formula & symmetry & case & method & remark & result \\
\hline
Sr$_{2}$BN$_{2}$F & Pnma & - & DFT (r2SCAN) & - & electronic dielectric constant 3.38; ionic permittivity 6.39; refractive index (RI) 1.84; n$_{max}$ − n$_{min}$ 0.136; below-gap reflectance 0.087; electronic polarizability α$_{e}$ 10.4 Å³ per formula unit \\
mu-Nb$_{6}$Co$_{7}$ & R$\bar{3}$m & calculated at 300 K & DFT (r2SCAN) & metallic, and in good metals electrons carry most of the heat; the lattice part leaves out scattering by electrons, so may be too high & a-axis phonon thermal conductivity κ$_{ph}$ 12 W/(m K); lattice contribution to the b-axis thermal conductivity 12 W/(m K); lattice thermal conductivity along the c axis 9.2 W/(m K) \\